Task: estimate the r2SCAN result for AlAs3Ga3Sb (Pm, No. 6).
Answer: formation enthalpy -0.41 eV per atom

Task: estimate the LDA result for Pt2S7SnTeTi (Cm, No. 8) (remark: doubtful: it includes the strain energy of another functional's geometry).
Answer: excess enthalpy over a mechanical mixture of Cm Sn2Pt2S7Te and Cm Ti2Pt2S7Te 14.44 meV/atom